Sb substituting for Si at the coincidence interface of B20 CoSi(001) with Ti-terminated TiN(111), substituting for Si 1.1 Å from the interface plane, one solute atom per 1.15 nm², matched at 6:15 surface cells, rotated by 0°, TiN strained by 1.5% and -2.4% by r²SCAN (remark: not checked against measurements; an idealized interface, with no sites tried inside the TiN; the host has moments that may be an artifact; the interface was relaxed in a higher electronic state) → segregation energy from a substitutional site in bulk CoSi (negative if bound) -0.85 eV